Calculated properties

DFT-PBE gives TiMo3Fe8 (P3m1) (-0.5% uniaxial strain parallel to [0001]) a D(E) averaged from about 0.4 eV below to about 0.4 eV above EF of 1.383 states/eV per atom.
LAK predicts that ordered Sn0.375Si0.625 (Cm) (-3.6% [100] uniaxial strain, lateral dimensions fixed) (remark: doubtful) has a D(E) averaged from about 0.4 eV below to about 0.4 eV above EF of 0.077 states/eV per atom.
GFN1-xTB (tight binding) predicts that NbW2MoSe8 (Imm2) (at 3 GPa) has a D(E) averaged from about 0.4 eV below to about 0.4 eV above EF of 0.315 states/eV per atom.
DFT (r2SCAN) gives NbW2TiO8 (Cmmm) a D(E) averaged from about 0.4 eV below to about 0.4 eV above EF of 0.408 states/eV per atom.
r2SCAN+D3(BJ) predicts that Bi3Sb3Se4S2 (P3m1) has a D(E) averaged from about 0.4 eV below to about 0.4 eV above EF of 0.133 states/eV per atom.
DFT (r2SCAN) predicts that Bi-IV (Cmce) has a D(E) averaged from about 0.4 eV below to about 0.4 eV above EF of 0.538 states/eV per atom.
PBE+D4 gives klockmannite CuSe (P63/mmc) a D(E) averaged from about 0.4 eV below to about 0.4 eV above EF of 0.337 states/eV per atom.
PBE+D3(BJ) predicts that SnTe2 (Fd-3m) has a D(E) averaged from about 0.4 eV below to about 0.4 eV above EF of 0.648 states/eV per atom.